First-principles data

GGA-PBEsol run on intergranular diffusion of Re along the Σ9 (221)[1-10] symmetric tilt boundary in fcc Ir (remark: the same calculation in r2SCAN missed its lab check) finished: migration barrier of the pair of substitutional Re and a vacancy on Ir sites (along [1-10]) = 2.00 eV, migration barrier of the pair of substitutional Re and a vacancy on Ir sites (along [11-4]) = 2.00 eV, migration barrier of the Re interstitial or interstitialcy (along [1-10]) = 1.81 eV, migration barrier of the Re interstitial or interstitialcy (along [11-4]) = 2.17 eV